Calculated properties

- CsRbS (P63/mmc): HSEsol net magnetic moment 0.00 μB per atom
- V2Fe3IrBe2 (Pn-3m): r²SCAN net magnetic moment 0.11 μB per atom